Simulation summary

| Crystal | Space group | System | Theory | Remark | Isotropic ¹⁷⁷Hf hyperfine coupling a [MHz] | Axial ¹⁷⁷Hf hyperfine coupling b (A∥ = a + 2b) [MHz] |
|---|---|---|---|---|---|---|
| monoclinic HfO2 | P21/c | defect pair of hafnium-site silicon and hafnium-site tin (Si_Hf–Sn_Hf), charge +1, spin 1/2, about C1 symmetry, nucleus: Hf with 7 O at 2.04 to 2.21 Å, 2.18 Å from the atom with the most spin | r2SCAN on HSE06 geometries | the isotropic part lacks core polarization | -17.6 | -0.94 |